DFT results

CsTi2Bi2O (P4/mmm) | r²SCAN+rVV10 | volume 26 Å³/atom
GaCrSiO5 (P-1) | r²SCAN | volume 10 Å³/atom
Sr8La4Cu3O6N6 (Immm) | r²SCAN | volume 18 Å³/atom
KNi2Ga4 (P4/mmm) | r²SCAN | volume 19 Å³/atom